When CuFeO5P [#62] is calculated with r2SCAN+U, the effective mass of electrons is 48.00 m₀.

We ran r2SCAN+rVV10 shifted to the HSE06 gap on C4H11BBrF4N [#11] and found that its RI at 589 nm (vibration direction 46° from a) is 1.52, its n_b(589 nm) is 1.52 and its n(589 nm) at 31° from c is 1.60.

We ran r2SCAN + spin-orbit coupling on C10H15NO3 [#4] and found that its spin-splitting energy ΔE (VB) is 0.00 meV and its spin splitting of the conduction band is 0.00 meV.

When VInMgO4 [#91] is calculated with r2SCAN+U, the V_zz(Mg) is -0.59 ×10²¹ V/m², the η of the EFG at Mg is 0.14, the absolute value of the nuclear quadrupole coupling constant of magnesium is 2.85 MHz, the highest Mg NQR frequency is 0.851 MHz, the V_zz(In) is -2.19 ×10²¹ V/m² and the η of the EFG at In is 0.88.

When Ti4Ge2CN [#164] is calculated with r2SCAN, the titanium 3d occupation number per atom is 2.8, the DOS-weighted average of E − E_F over occupied Ti 3d states is -2.78 eV, the germanium 4s occupation number per atom is 1.5, the DOS-weighted average of E − E_F over occupied Ge 4s states is -8.95 eV, the germanium 4p occupation number per atom is 2.9 and the DOS-weighted average of E − E_F over occupied Ge 4p states is -3.45 eV.

We ran r2SCAN on Y6AsO12 [#148] and found that its Y 4d partial density of states at the Fermi level per eV per Y atom is 0.043, its As 4s partial density of states at the Fermi level per eV per As atom is 0.001, its As 4p partial density of states at the Fermi level per eV per As atom is 0.002 and its O 2p partial density of states at the Fermi level per eV per O atom is 0.68.

We ran r2SCAN+U on eldfellite (NaFeS2O8) and found that its average QTAIM atomic volume of Na is 9.0 Å³, its average QTAIM atomic volume of Fe is 7.5 Å³, its average QTAIM atomic volume of S is 3.5 Å³ and its average QTAIM atomic volume of O is 15.3 Å³.

We ran HSE06 on Zr2AgLi3S6 [#12] and found that its theoretical VBM–CBM gap is 1.26 eV.

We ran r2SCAN on ZrFr2Te3O12 [#166] and found that its distance between the nearest tellurium and oxygen atoms is 1.87 Å, its distance between the nearest zirconium and oxygen atoms is 2.08 Å and its distance between the nearest francium and oxygen atoms is 3.21 Å.

We ran r2SCAN on In3CsF10 [#51] and found that its shear modulus of elasticity is 31.2 GPa, its Young's modulus (Y) is 77.0 GPa, its Poisson coefficient is 0.23, its volumetric mass density is 5.13 g/cc, its bulk modulus (K) is 44.1 GPa and its elastic anisotropy (universal index) is 1.9.

We ran r2SCAN on Zn3Ba2Si [#69] and found that its Ba 5d partial density of states at the Fermi level per eV per Ba atom is 0.54, its Zn 3d partial density of states at the Fermi level per eV per Zn atom is 0.004 and its Si 3p partial density of states at the Fermi level per eV per Si atom is 0.27.

We ran r2SCAN on NiRh2Sb [#123] and found that its spontaneous magnetization is 0.18 T and its spin polarization P at the Fermi energy is -19 %.